First-principles data

Zr6ON5 in C2/m | r2SCAN meta-GGA | volume per atom: 12.1 Å³ per atom
(100) tetragonal GaBe₂Ru₂ surface in P4/mbm | the study of adsorption in the RPA (on RPBE's orbitals and structures) | E_top − E_other for CO (RPA, most favorable other site): -0.18 eV